First-principles data

Calculations on Hf2N3Sc (P63/mmc) with r²SCAN yield a calculated density of 10.53 g cm⁻³, a formation energy with respect to competing phases of 118 meV/atom, an energy of cohesion of 7.11 eV atom⁻¹ and a D(E_F) of 0.23 per eV per atom.
Calculations on ordered Hf0.25Ti0.75 (P63/mmc) with r²SCAN yield a calculated density of 7.19 g cm⁻³, a formation energy with respect to competing phases of 44 meV/atom, an energy of cohesion of 5.07 eV atom⁻¹ and a D(E_F) of 0.88 per eV per atom.
Calculations on AuSi2 (Pbca) with rev-vdW-DF2 yield a calculated density of 7.85 g cm⁻³, a formation energy with respect to competing phases of 91 meV/atom and a D(E_F) of 0.28 per eV per atom.
With GGA-PBEsol, we obtain for C2NNbTi2 (P63/mmc) a calculated density of 6.23 g cm⁻³, a formation energy with respect to competing phases of 1 meV/atom and a D(E_F) of 0.16 per eV per atom.
With r2SCAN+D4, we obtain for AsTe2 (P-3m1) a calculated density of 6.62 g cm⁻³, a formation energy with respect to competing phases of 92 meV/atom and a D(E_F) of 0.58 per eV per atom.
Calculations on Al2As2Ga10Se13Zn (Cm) with r2SCAN+rVV10 yield a calculated density of 4.91 g cm⁻³, a formation energy with respect to competing phases of 23 meV/atom and an energy of cohesion of 3.58 eV atom⁻¹.
Calculations on Bi2Te3Tl (P-3m1) with r2SCAN+rVV10 yield a calculated density of 8.19 g cm⁻³, a formation energy with respect to competing phases of 84 meV/atom, an energy of cohesion of 2.72 eV atom⁻¹ and a D(E_F) of 0.50 per eV per atom.
With r2SCAN+rVV10, we obtain for AsSi2 (R-3m) a calculated density of 3.30 g cm⁻³, a formation energy with respect to competing phases of 27 meV/atom and an energy of cohesion of 4.28 eV atom⁻¹.
With r²SCAN, we obtain for Al5Si3 (Imma) a calculated density of 2.59 g cm⁻³, a formation energy with respect to competing phases of 59 meV/atom, an energy of cohesion of 3.94 eV atom⁻¹ and a D(E_F) of 0.25 per eV per atom.
With r²SCAN, we obtain for GeSc2Te (R-3m) a calculated density of 5.15 g cm⁻³, a formation energy with respect to competing phases of 20 meV/atom, an energy of cohesion of 4.73 eV atom⁻¹ and a D(E_F) of 0.13 per eV per atom.
With r²SCAN, we obtain for H6Sc2Tc (Fm-3m) a calculated density of 4.25 g cm⁻³, an energy of cohesion of 3.71 eV atom⁻¹ and a D(E_F) of 0.32 per eV per atom.
Calculations on Na4BeN2 (R-3m) with r²SCAN yield a calculated density of 2.11 g cm⁻³, a formation energy with respect to competing phases of 97 meV/atom and an energy of cohesion of 2.78 eV atom⁻¹.
Calculations on Ba3Bi2O6 (I4/mmm) with r²SCAN yield a calculated density of 7.23 g cm⁻³, a formation energy with respect to competing phases of 42 meV/atom and an energy of cohesion of 4.70 eV atom⁻¹.
With r²SCAN, we obtain for As4BaMg5 (P-3m1) a calculated density of 3.88 g cm⁻³, a formation energy with respect to competing phases of 27 meV/atom and an energy of cohesion of 3.15 eV atom⁻¹.
Calculations on N8Sc3Ti4 (R-3m) with r²SCAN yield a calculated density of 4.53 g cm⁻³, a formation energy with respect to competing phases of 56 meV/atom, an energy of cohesion of 6.49 eV atom⁻¹ and a D(E_F) of 0.13 per eV per atom.
Calculations on B4HfSc (C2/m) with GGA-PBEsol yield a calculated density of 7.56 g cm⁻³, a formation energy with respect to competing phases of 4 meV/atom and a D(E_F) of 0.21 per eV per atom.